Simulation summary

Within r2SCAN+rVV10, RbFeSe2 [P42/mmc] is found to have a net moment of 0.00 μB/atom.

Within DFT-r2SCAN, ScPtZn [Pnma] is found to have a net moment of 0.00 μB/atom.

Lu$_2$CoGa$_8$ [P4/mmm] was studied in DFT-r2SCAN, where its net moment equals 0.00 μB/atom.

LiYbCl3 [Cmcm] was studied in r2SCAN+D4, where its net moment equals 0.00 μB/atom.